DFT results

Within DFT-r2SCAN, BaPdCuGa2 (P4/nmm) is found to have an ε2^inter(3 eV) of 5.9 and an ε2^inter(5 eV) of 5.5. Within DFT-r2SCAN, La3Si5 (No. 190) is found to have an ε2^inter(0.5 eV) of 50, an ε2^inter(0.75 eV) of 23, an ε2^inter(1 eV) of 22, an ε2^inter(1.25 eV) of 29, an ε2^inter(1.5 eV) of 25 and an ε2^inter(2 eV) of 20. YMg3Ni2 (No. 12) was studied in DFT-r2SCAN, where its ε2^inter(3 eV) equals 11 and its ε2^inter(5 eV) equals 3.3. ZrCl (No. 166) was studied in r2SCAN+rVV10, where its ε2^inter(0.5 eV) equals 9.4, its ε2^inter(0.75 eV) equals 6.8, its ε2^inter(1 eV) equals 5.8, its ε2^inter(1.25 eV) equals 5.3, its ε2^inter(1.5 eV) equals 6.4 and its ε2^inter(2 eV) equals 6.7. Within DFT-r2SCAN, LiAcPt2Ge2 (No. 164) is found to have an ε2^inter(0.5 eV) of 32, an ε2^inter(0.75 eV) of 21, an ε2^inter(1 eV) of 23, an ε2^inter(1.25 eV) of 16, an ε2^inter(1.5 eV) of 12 and an ε2^inter(2 eV) of 14. Within DFT-r2SCAN, Y3ZnN (No. 221) is found to have an ε2^inter(3 eV) of 12 and an ε2^inter(5 eV) of 6.7. EuIrIn4 (No. 63) was studied in DFT-r2SCAN, where its ε2^inter(0.5 eV) equals 103, its ε2^inter(0.75 eV) equals 60, its ε2^inter(1 eV) equals 42, its ε2^inter(1.25 eV) equals 32, its ε2^inter(1.5 eV) equals 25 and its ε2^inter(2 eV) equals 18. Ca2NiRhGe2 (No. 115) was studied in DFT-r2SCAN, where its ε2^inter(3 eV) equals 9.5 and its ε2^inter(5 eV) equals 5.5. Mg3NiCu2 (No. 65) was studied in DFT-r2SCAN, where its ε2^inter(0.5 eV) equals 69, its ε2^inter(0.75 eV) equals 35, its ε2^inter(1 eV) equals 15, its ε2^inter(1.25 eV) equals 12, its ε2^inter(1.5 eV) equals 14 and its ε2^inter(2 eV) equals 20. La3Ru2 (R-3c) was studied in DFT-r2SCAN, where its ε2^inter(0.5 eV) equals 39, its ε2^inter(0.75 eV) equals 34, its ε2^inter(1 eV) equals 29, its ε2^inter(1.25 eV) equals 24, its ε2^inter(1.5 eV) equals 26 and its ε2^inter(2 eV) equals 23. Within DFT-r2SCAN, C15 HfCo2 is found to have an ε2^inter(0.5 eV) of 50, an ε2^inter(0.75 eV) of 50, an ε2^inter(1 eV) of 49, an ε2^inter(1.25 eV) of 42, an ε2^inter(1.5 eV) of 37 and an ε2^inter(2 eV) of 35. ScZr4P5 (I4/mmm) was studied in DFT-r2SCAN, where its ε2^inter(3 eV) equals 11 and its ε2^inter(5 eV) equals 9.6.